Simulation summary

hydroxylated (0001) surface of α-Al2O3 with a bridging OH density of 15.3 nm⁻², Cl atom (bonded to Ga; accepting 2 H bonds from O; one of 3 alike) of intact adsorbed GaCl3, areal coverage of 0.73 per square nanometer; HSE06 ΔSCF on r²SCAN+rVV10 geometries (remark: its lab check passed, but had no case like this); Cl 2p3/2 BE (vs. E_vac of the adsorbate-free surface, one-point calibration to experiment): 203.71 eV
bare Si(100) in the p(2×2) buckled-dimer reconstruction, Cl atom (in CH3AlCl; bonded to Al) of reacted AlMe2Cl (split into CH3AlCl (on Si) and CH3 (on Si)), areal coverage of 0.85 per square nanometer; PBEsol ΔSCF on r²SCAN+rVV10 geometries (remark: its lab check passed, but had no case like this; other products may be lower); Cl 2p3/2 BE (vs. E_vac of the adsorbate-free surface, one-point calibration to experiment): 203.37 eV